DFT results

According to PBEsol, double perovskite LiBa2ReO6 in Fm-3m has an incompressibility of 95 GPa.

At the LDA level, h-BN in P6_3/mmc, No. 194 shows an incompressibility of 139 GPa. Measurements on it find a bulk modulus of 36.5 GPa (hexagonal (graphite-like), 300 K).

According to PET-OMat-S (machine-learned potential), Zn8Se7Te in R3m, No. 160 has an incompressibility of 54 GPa.

At the PET-OMat-S (machine-learned potential) level, Ti3C2F in P-4m2 shows an incompressibility of 140 GPa.

According to PBE, Ca2CdZnS4 in P4/mmm, No. 123 has an incompressibility of 63 GPa.

At the PET-OMat-S (machine-learned potential) level, zinc-blende HfC in F-43m, No. 216 shows an incompressibility of 153 GPa. When HfC (rock salt, Fm-3m) is measured, the bulk modulus is 243 GPa (single crystal, from measured single-crystal elastic constants).

At the EAM (force field) level, α-Fe (b.c.c. input cell) shows an incompressibility of 179 GPa. In experiments on it, the bulk modulus is 168.3 GPa (isothermal).

At the PBE level, Li2MgSb in P4/mmm (on the lattice of Li2MgBi) shows an incompressibility of 26 GPa.

At the PET-OMat-S (machine-learned potential) level, Sc6Cr2CN in Fm-3m, No. 225 shows an incompressibility of 103 GPa.

At the PBE+D3(BJ) level, WMoO2S2 in P-6m2 shows an incompressibility of 79 GPa.

According to PBEsol, InGa2P3 in P3m1, No. 156 has an incompressibility of 77 GPa.

According to PBE, Al2AsSb in P3m1, No. 156 has an incompressibility of 56 GPa.